Simulation summary

compound; space group; functional; Ba-site bond length averaged over the 5 nearest neighbours [Å]
BaSbO3; C2/m; HSE06; 2.866